| formula | symmetry | functional | principal component of the electric field gradient at the tantalum site [×10²¹ V/m²] | tantalum electric field gradient (EFG) asymmetry parameter | magnitude of the Ta quadrupole coupling constant [MHz] | maximum tantalum nuclear quadrupole resonance (NQR) frequency [MHz] |
|---|---|---|---|---|---|---|
| Rh$_3$TaTi$_4$ | P4/mmm | r2SCAN | 28.2 | 0.00 | 2160 | 463 |